Simulation summary

Al<sub>3</sub>TiSc<sub>4</sub> (space group #123) by r²SCAN (remark: metallic, and in good metals electrons carry most of the heat) -> bulk/shear modulus ratio 1.60, longitudinal speed of sound 6.73 km s⁻¹, shear wave velocity 3.93 km s⁻¹, mean sound speed 4.36 km s⁻¹, Debye temperature 480 K, κ<sub>L</sub>,min 1.1 W m⁻¹ K⁻¹